Simulation summary

| Crystal | Symmetry | Case | Theory | K0 [GPa] |
|---|---|---|---|---|
| Mg₄IrPtIn₂ | P6̄m2 | - | HSE06 hybrid DFT | 91 |
| BaAl | P1̄ | - | r2SCAN meta-GGA | 24 |
| MgZrZn | P4/nmm | - | r2SCAN meta-GGA | 70 |
| WRh₂Al | P4/mmm | - | DFT-LDA | 277 |
| La₃RhPd₂Ga₃ | P6̄2m | - | PET-OMAD-S (machine-learned potential) | 83 |
| SrCo₂Ga₅ | Immm | - | HSE06 hybrid DFT | 64 |
| Zr₂BC | Cmcm | in the Zr₂BN lattice | r2SCAN meta-GGA | 240 |
| TiAg₂Al | Fm3̄m | in the TiCu₂Al lattice | SOGGA | 304 |
| Au3Cu2 | R-3m | - | EAM (force field) | 151 |
| Cs2SiH6 | Fm-3m | - | HSE06 hybrid DFT | 16 |
| TiPt₂Se₃Te₃ | P3m1 | - | r2SCAN+D3(BJ) | 44 |
| RbNa₂P | Pmmn | - | PET-OMat-S (machine-learned potential) | 15 |